Computed values

When HfCl4 on clean Pt(111) (non-dissociative adsorption, θ = 0.94 nm⁻²) is calculated with vdW-DF2, the shortest bond from adsorbate Hf to surface Pt is 2.85 Å.